Relaxed structures from a DFT study of a Si vacancy near the interface of nitrided SiO2 on the polar faces of 4H-SiC

They can include metastable forms and reference structures, such as a clean host or a free molecule. Learned potentials proposed many of the starting structures, and made any amorphous part.

A periodic cell (C166H6N26O124Si243, net moment 2 μB), relaxed in HSE06:
565
Lattice="10.6704 11.089 0 -11.524 11.089 0 -0.4669 -0.38 26.8402" pbc="T T T"
C -3.549 11.795 0.57
C 7.557 11.786 0.566
C 3.276 7.286 0.728
C 0.193 7.943 0.702
C 1.594 13.151 0.732
C 2.85 18.385 0.713
C -0.232 19.034 0.705
C -0.975 2.939 0.834
C -4.771 6.52 0.765
C -9.503 13.153 0.752
C -1.405 14.031 0.827
C -5.197 17.602 0.783
C 1.203 5.058 0.909
N -2.735 8.791 0.913
N 8.368 8.784 0.925
N -5.705 9.573 0.902
N 5.395 9.561 0.902
N -0.565 10.973 0.925
N 10.537 10.97 0.936
C 0.777 16.15 0.89
N -1.86 5.825 1.038
N 2.439 10.247 0.971
N -8.659 10.253 0.981
N -6.535 12.474 0.978
N 4.57 12.464 0.952
N -4.441 14.699 1.012
N 6.66 14.697 0.998
N -7.344 15.372 1.028
N 3.756 15.374 0.997
N -2.286 16.913 1.041
Si 5.015 7.849 1.318
Si -6.082 7.859 1.308
Si -1.063 9.29 1.318
Si -4.006 10.012 1.282
Si 7.094 10.004 1.283
Si -1.806 12.226 1.335
Si 9.296 12.222 1.342
Si -1.484 20.376 1.33
Si -3.063 7.08 1.422
Si 1.98 8.548 1.359
Si -6.972 10.762 1.403
Si 4.129 10.756 1.39
Si -9.957 11.416 1.399
Si 1.14 11.414 1.381
Si -4.857 12.997 1.39
Si 6.247 12.99 1.371
Si -7.783 13.683 1.422
Si 3.324 13.678 1.385
Si 0.329 14.423 1.448
Si 2.508 16.608 1.447
Si -3.487 18.164 1.436
Si 1.553 19.643 1.363
Si 0.754 3.332 1.468
Si -2.331 4.137 1.461
Si 2.93 5.509 1.48
Si -0.174 6.25 1.498
Si -2.76 15.227 1.464
Si -5.695 15.864 1.482
Si 5.404 15.868 1.453
Si -0.598 17.339 1.494
C -6.116 7.777 3.218
C 4.979 7.767 3.227
C -0.982 9.243 3.227
C -3.98 10.035 3.206
C 7.117 10.026 3.205
C -1.854 12.228 3.236
C 9.248 12.221 3.244
C -1.402 20.328 3.241
C 0.724 3.333 3.335
C -2.279 4.091 3.325
C -0.134 6.289 3.348
C -3.133 7.063 3.292
C 1.98 8.495 3.253
C -6.968 10.736 3.283
C 4.131 10.732 3.272
C -9.957 11.475 3.286
C 1.14 11.47 3.268
C 6.274 12.944 3.259
C -4.833 12.952 3.281
C -7.841 13.687 3.321
C 3.275 13.682 3.277
C 0.309 14.425 3.313
C -2.705 15.179 3.328
C -5.685 15.911 3.346
C 5.415 15.92 3.314
C 2.443 16.657 3.313
C -0.557 17.378 3.343
C -3.556 18.144 3.308
C 1.551 19.592 3.26
C 2.86 5.549 3.353
Si 0.29 1.609 3.931
Si -3.558 5.336 3.929
Si 4.566 6.058 3.94
Si 1.576 6.788 3.937
Si -1.423 7.545 3.918
Si -4.411 8.304 3.874
Si 6.685 8.295 3.881
Si -7.399 9.007 3.886
Si 3.698 9.004 3.883
Si 0.711 9.741 3.889
Si -2.27 10.492 3.861
Si 8.826 10.482 3.862
Si -5.259 11.232 3.903
Si 5.839 11.228 3.893
Si -8.251 11.958 3.929
Si 2.85 11.96 3.907
Si -0.138 12.697 3.901
Si -3.132 13.445 3.915
Si 7.969 13.442 3.905
Si 4.99 14.18 3.908
Si 2.017 14.921 3.928
Si -0.988 15.652 3.943
Si 4.144 17.155 3.918
Si 1.152 17.88 3.929
Si -1.844 18.629 3.93
Si 0.288 20.842 3.914
Si 2.406 3.817 4.001
Si -0.564 4.562 3.957
Si -6.129 14.176 3.952
Si -3.982 16.416 3.952
C 0.286 1.605 5.823
C -0.586 4.592 5.833
C -3.569 5.341 5.8
C 4.559 6.055 5.819
C 1.574 6.793 5.821
C -1.426 7.554 5.798
C -4.414 8.291 5.778
C 6.681 8.277 5.784
C -7.393 9.003 5.788
C 3.702 9.003 5.786
C 0.719 9.74 5.784
C -2.27 10.489 5.764
C 8.822 10.466 5.758
C -5.256 11.229 5.799
C 5.841 11.225 5.789
C -8.239 11.954 5.812
C 2.856 11.964 5.798
C -0.137 12.7 5.791
C -3.131 13.445 5.804
C 7.976 13.441 5.792
C 4.997 14.184 5.794
C 2.012 14.927 5.808
C -0.986 15.661 5.82
C -3.986 16.411 5.83
C 4.139 17.156 5.801
C 1.151 17.887 5.815
C -1.843 18.631 5.814
C 0.302 20.853 5.825
C 2.361 3.81 5.923
C -6.144 14.174 5.852
Si -2.301 4.104 6.392
Si 2.853 5.556 6.443
Si -0.148 6.324 6.412
Si -3.132 7.061 6.417
Si -6.11 7.785 6.424
Si 4.982 7.779 6.429
Si 2.001 8.517 6.431
Si -0.989 9.27 6.416
Si -3.974 10.003 6.414
Si 7.119 9.993 6.41
Si -6.957 10.723 6.426
Si 4.135 10.729 6.418
Si 1.148 11.463 6.405
Si -1.845 12.205 6.403
Si 9.249 12.178 6.388
Si -4.836 12.948 6.438
Si 6.273 12.948 6.415
Si 3.295 13.691 6.415
Si 0.302 14.427 6.418
Si -2.703 15.175 6.421
Si -5.697 15.904 6.448
Si 5.409 15.917 6.421
Si 2.44 16.656 6.422
Si -0.562 17.396 6.422
Si -3.555 18.139 6.431
Si 1.578 19.608 6.439
Si -1.407 20.355 6.427
Si -9.929 11.5 6.461
Si -7.863 13.66 6.492
Si 0.587 3.328 6.593
C -2.295 4.118 8.25
C -5.255 4.823 8.306
C 2.899 5.581 8.307
C -0.155 6.365 8.278
C -3.122 7.057 8.306
C -6.101 7.773 8.313
C 4.998 7.782 8.316
C -9.084 8.514 8.331
C 2.01 8.519 8.326
C -0.98 9.283 8.306
C -3.965 9.996 8.306
C 7.129 9.993 8.3
C -6.936 10.706 8.317
C 4.143 10.728 8.312
C 1.159 11.459 8.283
C -1.836 12.202 8.28
C 9.257 12.164 8.254
C -4.822 12.947 8.321
C 6.282 12.951 8.299
C 3.308 13.694 8.291
C 0.308 14.43 8.298
C -2.704 15.182 8.291
C -5.712 15.879 8.331
C 2.45 16.653 8.299
C -0.561 17.404 8.296
C -3.544 18.136 8.321
C -1.372 20.381 8.315
C -9.823 11.6 8.376
C -7.93 13.568 8.396
Si -1.003 2.842 8.684
Si -3.97 3.593 8.919
Si 1.173 5.203 8.866
Si -1.834 5.823 8.912
Si -4.823 6.545 8.939
Si -2.68 8.78 8.937
Si -5.662 9.483 8.949
Si 5.427 9.496 8.945
Si -11.586 11.035 8.942
Si -0.542 10.997 8.937
Si -3.534 11.718 8.94
Si 7.562 11.715 8.922
Si 4.574 12.457 8.934
Si 1.611 13.171 8.888
Si -1.433 13.933 8.871
Si -4.4 14.675 8.945
Si 3.718 15.417 8.947
Si 0.738 16.189 8.893
Si -2.256 16.896 8.938
Si -3.097 19.875 8.939
Si -7.803 7.278 8.96
Si 3.3 7.293 8.965
Si 0.291 8.055 8.95
Si -8.634 10.233 8.969
Si 2.435 10.242 8.956
Si -6.52 12.422 8.958
C -9.135 12.83 9.043
Si -7.433 15.367 8.975
Si -5.262 17.625 8.95
Si -0.124 19.117 8.955
C -9.406 13.11 10.52
C -0.95 2.848 10.567
C 1.186 5.126 10.716
C 1.63 13.157 10.747
C -1.431 13.925 10.718
C -3.939 3.594 10.804
C -1.811 5.809 10.804
C -4.809 6.54 10.833
C -2.669 8.78 10.829
C -5.666 9.474 10.848
C 5.428 9.488 10.843
C -11.61 10.992 10.829
C -0.524 10.996 10.841
C -3.52 11.719 10.835
C 7.58 11.729 10.81
C -6.502 12.436 10.839
C 4.578 12.456 10.826
C -4.377 14.683 10.836
C 0.749 16.197 10.752
C -2.243 16.89 10.837
C -5.24 17.633 10.841
C -3.096 19.872 10.828
C -7.804 7.263 10.864
C 3.295 7.278 10.863
C 0.291 8.027 10.852
C -8.647 10.212 10.866
C 2.435 10.232 10.865
C -7.369 15.414 10.865
C 3.734 15.415 10.854
C -0.134 19.106 10.86
Si 0.799 3.315 10.99
Si 0.315 14.424 11.143
Si -1.357 1.162 11.368
Si -2.193 4.059 11.356
Si -3.093 7.047 11.42
Si 7.136 10.007 11.442
Si -1.803 12.233 11.439
Si -4.806 12.956 11.444
Si 6.289 12.964 11.421
Si -7.796 13.672 11.425
Si -2.649 15.153 11.44
Si -3.523 18.139 11.43
Si -5.212 4.817 11.466
Si 2.859 5.548 11.477
Si -0.106 6.282 11.458
Si -6.097 7.744 11.492
Si 5 7.756 11.492
Si -9.097 8.486 11.486
Si 1.996 8.498 11.483
Si -0.968 9.284 11.473
Si -3.964 9.996 11.454
Si -6.936 10.713 11.466
Si 4.153 10.728 11.456
Si -9.903 11.477 11.461
Si 1.174 11.486 11.502
Si 3.29 13.688 11.457
Si -5.649 15.91 11.477
Si 2.43 16.625 11.49
Si -0.537 17.365 11.489
Si -1.391 20.372 11.464
C 0.801 3.278 12.735
C 0.32 14.416 12.866
C -1.348 1.181 13.271
C -2.157 4.036 13.275
C -3.078 7.052 13.282
C -3.973 10.003 13.339
C 7.126 10.014 13.325
C 4.152 10.711 13.345
C -1.783 12.258 13.337
C -4.823 12.968 13.31
C 6.275 12.974 13.288
C -7.819 13.685 13.334
C -3.513 18.15 13.293
C -5.166 4.824 13.38
C 2.839 5.496 13.407
C -0.106 6.239 13.402
C -6.111 7.713 13.412
C 4.983 7.721 13.411
C -9.113 8.477 13.369
C 1.98 8.48 13.366
C -0.971 9.308 13.381
C -6.941 10.701 13.352
C 3.277 13.7 13.365
C -2.608 15.138 13.356
C -5.605 15.918 13.388
C 2.413 16.586 13.426
C -0.542 17.34 13.441
C -1.397 20.404 13.369
C -9.907 11.499 13.451
C 1.179 11.504 13.49
Si 0.385 1.83 13.807
Si 2.232 3.721 13.811
Si -0.332 4.356 13.775
Si -2.664 2.359 13.875
Si -3.395 5.316 13.882
Si -1.399 7.57 13.937
Si -7.397 8.974 13.927
Si 3.697 8.982 13.921
Si -2.282 10.551 13.944
Si 8.823 10.567 13.909
Si -5.253 11.245 13.944
Si 5.846 11.254 13.929
Si -0.055 12.928 13.89
Si -3.103 13.445 13.925
Si 1.798 14.822 13.879
Si -0.787 15.47 13.894
Si -3.846 16.423 13.917
Si -1.834 18.675 13.947
Si -6.525 5.953 14.046
Si 4.564 5.958 14.044
Si -4.378 8.254 13.96
Si 6.715 8.269 13.959
Si -10.364 9.74 14.046
Si -8.172 11.97 13.984
Si 2.924 11.976 13.998
Si -6.09 14.212 13.973
Si 5.014 14.213 13.978
Si 1.58 6.722 14.066
Si 0.732 9.739 14.063
Si 1.154 17.818 14.082
C 0.745 3.295 15.068
C 0.321 14.388 15.179
H -4.356 8.242 15.44
H 6.73 8.273 15.439
O -2.679 2.208 15.517
O -3.08 5.414 15.492
O -7.601 8.936 15.548
O 3.497 8.938 15.543
O 8.583 10.771 15.542
O -3.554 16.553 15.528
O -2.541 10.737 15.576
O -7.876 12.063 15.608
O 3.235 12.056 15.619
O -3.124 13.279 15.563
O 4.554 5.674 15.684
N -1.561 7.753 15.651
N -5.215 11.504 15.684
N 5.9 11.512 15.67
N -6.152 14.195 15.734
N 4.966 14.191 15.74
O 4.141 16.755 15.685
N -2.009 18.877 15.658
N 1.644 6.785 15.846
N 0.75 9.418 15.806
N 0.318 20.525 15.794
N 1.215 17.891 15.862
H 0.703 3.284 16.154
Si -3.594 11.845 16.187
Si 7.522 11.869 16.158
Si -8.963 8.448 16.279
Si 2.143 8.427 16.273
Si -6.463 12.558 16.278
Si 4.65 12.555 16.279
H 0.308 14.361 16.266
Si -2.069 6.288 16.403
Si -2.524 17.422 16.421
O -0.699 5.421 16.688
Si -0.601 8.76 16.685
Si -6.503 15.586 16.721
Si 4.602 15.577 16.724
O -1.155 16.547 16.691
Si -1.036 19.878 16.682
Si 0.635 6.247 17.172
Si 0.189 17.359 17.175
O -4.958 5.172 17.698
O -2.848 6.736 17.716
O 0.044 7.669 17.711
O 7.513 11.983 17.739
O -5.388 16.268 17.693
O -3.293 17.868 17.74
O -0.391 18.788 17.71
O 2.596 8.408 17.801
O -8.524 8.469 17.81
O -1.295 9.683 17.817
O -3.602 11.957 17.766
O -7.585 15.023 17.834
O 3.513 15.012 17.829
O -1.738 20.796 17.814
O -6.613 12.612 17.893
O 4.491 12.603 17.895
Si -4.193 6.342 18.502
Si -4.637 17.438 18.511
O 1.174 5.654 18.607
O 0.727 16.759 18.607
O -5.095 7.677 18.676
O 5.967 7.671 18.686
Si -7.512 13.679 18.75
Si 3.573 13.663 18.74
O 0.319 0.648 18.808
O -0.166 11.753 18.835
O 2.087 13.064 18.929
O -8.992 13.08 18.963
Si -1.082 10.462 19.212
Si 7.213 11.484 19.237
Si -1.492 21.575 19.204
Si 2.47 8.855 19.33
O -5.079 10.338 19.3
O 6.06 10.338 19.276
O 2.049 10.414 19.333
Si -3.9 11.456 19.261
Si -8.62 8.859 19.357
O -8.989 10.431 19.425
Si 1.288 11.827 19.549
Si -9.781 11.835 19.576
Si -5.546 8.83 19.722
Si 5.545 8.85 19.714
O -2.535 10.789 19.761
O 8.596 10.872 19.758
O -3.636 5.812 19.915
O -4.075 16.896 19.918
Si 0.696 6.376 20.023
O -7.134 8.737 19.963
O 3.954 8.808 19.953
Si 0.254 17.475 20.026
O -0.94 6.202 20.122
O 1.444 7.837 20.075
O -4.092 12.796 20.138
O 6.981 12.817 20.114
O -1.382 17.303 20.125
O 1.005 18.934 20.081
O -6.892 13.879 20.22
O 4.173 13.856 20.219
O -0.373 9.823 20.563
O -0.799 20.927 20.559
Si -2.282 5.508 20.744
Si -2.718 16.594 20.745
O -2.176 3.879 20.847
O -2.595 14.966 20.84
O -4.861 8.467 21.13
O 6.209 8.476 21.128
O -10.115 11.982 21.167
O 1.01 11.953 21.153
Si -3.191 2.702 21.32
Si -3.599 13.786 21.33
O 1.199 5.677 21.401
O 0.758 16.769 21.4
Si -6.39 13.7 21.742
Si 4.689 13.693 21.738
Si -10.892 10.705 21.828
Si 0.216 10.691 21.825
O -4.97 14.467 21.883
O 6.106 14.469 21.869
O 7.621 10.413 22.146
O -2.529 6.106 22.215
O -3.473 10.42 22.171
O -6.078 12.163 22.169
O 5.009 12.163 22.178
O -2.966 17.179 22.221
O -2.476 1.835 22.488
Si -4.474 9.207 22.495
Si 6.616 9.208 22.49
O -2.877 12.928 22.502
O -0.576 0.078 22.77
O -9.844 9.945 22.804
O 1.261 9.929 22.803
O -0.988 11.164 22.767
O -7.521 14.207 22.763
O 3.557 14.207 22.753
Si 1.295 5.772 23.006
Si -2.545 11.426 23.011
Si 8.536 11.424 22.996
Si 0.859 16.873 23.004
O -5.763 9.812 23.25
O 5.343 9.817 23.265
O -3.75 8.147 23.428
O 7.345 8.144 23.413
O 1.843 4.356 23.521
Si -3.364 6.595 23.487
O 2.339 6.906 23.48
Si -6.232 11.322 23.541
O 1.409 15.46 23.526
Si -3.796 17.683 23.49
O 1.901 18.012 23.467
Si 4.863 11.324 23.554
O -4.7 5.705 23.685
O -5.132 16.795 23.699
O -0.09 6.099 23.761
O -0.525 17.2 23.761
O -7.791 11.304 23.877
O 3.306 11.291 23.895
Si 3.19 3.659 24.04
Si 2.755 14.753 24.033
Si -9.063 10.372 24.165
Si 2.03 10.359 24.17
O -2.895 11.115 24.578
O 8.183 11.104 24.561
O -6.523 7.319 24.687
O 4.575 7.319 24.717
O 4.19 4.685 24.787
Si -5.811 5.869 24.835
O -2.455 6.529 24.801
Si -8.117 7.531 24.803
Si 2.978 7.518 24.821
O -5.379 11.945 24.79
O 5.715 11.957 24.799
O 3.765 15.774 24.775
O -2.887 17.629 24.805
Si 5.286 5.866 24.855
O 2.537 9.048 24.941
O -8.544 9.063 24.929
Si -0.973 6.043 25.116
O -10.003 11.238 25.145
O 1.081 11.234 25.133
O -8.876 13.635 25.083
O 2.21 13.635 25.069
Si -1.406 17.141 25.116
O -0.046 2.171 25.249
O -0.485 13.263 25.238
O -2.815 2.356 25.376
O -3.257 13.457 25.375
O -1.124 4.469 25.503
Si 7.178 11.949 25.527
Si -3.922 11.955 25.529
O -1.559 15.564 25.496
Si 1.433 1.665 25.71
Si 0.994 12.752 25.694
Si -1.36 2.91 25.858
Si -1.797 14.005 25.85
O 2.106 17.818 26.148
O -5.002 5.88 26.225
O 2.532 6.708 26.164
O -0.306 7.136 26.15
O -5.429 16.953 26.245
O -0.736 18.231 26.152
H 0.347 15.776 26.641
H 0.784 4.682 26.66
